DFT results

* Al₅Be₂₀Mn₃Ni₂ (#119): r²SCAN G-modulus 145.9 GPa, elastic modulus (E) 320 GPa
* Gd2MnCrO6 (P21/c): r2SCAN+U largest atomic magnetic moment 6.85 Bohr magnetons, saturation magnetization 0.72 T, min(E_non-FM) − EFM -14.3 meV per magnetic atom
* BaI₆Ru (#51): r²SCAN (remark: the magnetic order is undecided) largest atomic magnetic moment 0.79 Bohr magnetons, saturation magnetization 0.02 T, abs(P(EF)) 60 %, min(E_non-FM) − EFM 1 meV per magnetic atom
* Cu₂IrO₄ (#74): r²SCAN net spin moment 0.12 μ_B/atom
* Ni₂O₅ZnZr (#5): r2SCAN+U average volume per atom 11.0 Å^3/atom
* CuSc2O4 (P2/c): r²SCAN (remark: the magnetic order is undecided) largest atomic magnetic moment 0.62 Bohr magnetons, saturation magnetization 0.00 T, min(E_non-FM) − EFM 0.0 meV per magnetic atom
* N₃NiTh₄ (#63): r²SCAN net spin moment 0.00 μ_B/atom
* NbV2Ga (Fm-3m): r²SCAN theoretical density 7.21 g/cm3, ΔE vs. competing phases -23 meV per atom, cohesion energy 4.97 eV atom⁻¹
* O₂Sc₂Se (#164): r2SCAN+rVV10 theoretical density 4.70 g/cm3, ΔE vs. competing phases 11 meV per atom, cohesion energy 6.64 eV atom⁻¹
* Bi2IrVTe6 (P21): r2SCAN+rVV10 (remark: the magnetic order is undecided) net spin moment 0.30 μ_B/atom
* MnNi₁₀V₄ (#71): r²SCAN average volume per atom 11.1 Å^3/atom
* As₂CaSe₄ (#14): r²SCAN theoretical density 4.27 g/cm3, ΔE vs. competing phases 99 meV per atom, cohesion energy 3.23 eV atom⁻¹
* NaMg6NiO8 (I4/mmm): r2SCAN+U largest atomic magnetic moment 0.98 Bohr magnetons, saturation magnetization 0.08 T, min(E_non-FM) − EFM 5 meV per magnetic atom
* Ge₂O₅W (#1): r²SCAN average volume per atom 14.9 Å^3/atom
* In₂SiTe₅ (#44): r2SCAN+rVV10 average volume per atom 34.2 Å^3/atom
* Hf₃Tc₄W₂Zn (#160): r²SCAN (remark: the magnetic order is undecided) net spin moment 0.02 μ_B/atom